- Cd<sub>2</sub>P<sub>3</sub>I in C2/c, #15: r²SCAN rms displacement along one axis at 0 K (Cd) 0.046 Å, rms displacement along one axis at 0 K (P) 0.049 Å, rms displacement along one axis at 0 K (I) 0.046 Å
- Rh3InSnSe2 in R-3m, holes: r2SCAN + spin-orbit coupling (remark: The undoped crystal's own electrons and holes change the coefficient by 10 μV/K or more up to 10²⁰ per cm³ at 300 K, up to 10²¹ at 600 K and up to 10²¹ at 900 K, and the second set's often at heavier doping and lower temperature too. Those values, of which some even have their sign reversed, hang on the overlap, and on giving electrons and holes the same relaxation time. r2SCAN can close a real gap. HSE06 gives these bands no gap) Seebeck coefficient at 600 K (doping 1e+18 per cm³) -17 μV/K, Seebeck coefficient at 600 K (doping 1e+19 per cm³) -16 μV/K, Seebeck coefficient at 600 K (doping 1e+20 per cm³) -13 μV/K, Seebeck coefficient at 600 K (doping 1e+21 per cm³) 30 μV/K
- BaTiSe3 in P63/mmc: r2SCAN + spin-orbit coupling (remark: The undoped crystal's own electrons and holes change the coefficient by 10 μV/K or more up to 10²¹ per cm³ at 300 K, up to 10²¹ at 600 K and up to 10²¹ at 900 K, and the second set's often at heavier doping and lower temperature too. Those values, of which some even have their sign reversed, hang on the overlap, and on giving electrons and holes the same relaxation time. r2SCAN can close a real gap. HSE06 gives these bands no gap) undoped conductivity over relaxation time (300 K) 32 ×10¹⁸ per Ω m s, undoped conductivity over relaxation time (600 K) 37 ×10¹⁸ per Ω m s, undoped conductivity over relaxation time (900 K) 44 ×10¹⁸ per Ω m s
- Zr<sub>3</sub>Pt<sub>4</sub>Sb<sub>4</sub> (zirconium platinum antimonide) in I-42m, #121, electron carriers: r2SCAN + spin-orbit coupling (remark: The undoped crystal's own electrons and holes change the coefficient by 10 μV/K or more up to 10¹⁸ per cm³ at 900 K, and the second set's often at heavier doping and lower temperature too. Those values hang on the gap, and on giving electrons and holes the same relaxation time. HSE06 gives these bands a gap of 1.31 eV) Seebeck coefficient at 900 K (doping 1e+18 per cm³) -642 μV/K, Seebeck coefficient at 900 K (doping 1e+19 per cm³) -514 μV/K, Seebeck coefficient at 900 K (doping 1e+20 per cm³) -324 μV/K, Seebeck coefficient at 900 K (doping 1e+21 per cm³) -159 μV/K
- Gd2W3O12 in C2/c: r²SCAN rms displacement along one axis at 298 K (Gd) 0.074 Å, rms displacement along one axis at 298 K (W) 0.078 Å, rms displacement along one axis at 298 K (O) 0.101 Å
- NaAg(NO<sub>2</sub>)<sub>2</sub> in Fdd2, #43: r²SCAN (remark: signs depend on the cell's orientation) electrons' part of the Pockels coefficient (r23) 2.90 pm/V, electrons' part of the Pockels coefficient (r13) 1.93 pm/V, electrons' part of the Pockels coefficient (r42) 3.39 pm/V, electrons' part of the Pockels coefficient (r33) -0.79 pm/V, electrons' part of the Pockels coefficient (r51) 1.52 pm/V
- perovskite SrTaO<sub>2</sub>N: HSE06 + spin-orbit coupling undoped carriers of each sign (900 K) 6.2e+14 per cm³
- RuPS in P2<sub>1</sub>/c, #14, T = 300 K: r²SCAN median free path (heat carriers) 110 nm, median speed (heat carriers) 4.2 km/s, median lifetime (heat carriers) 23 ps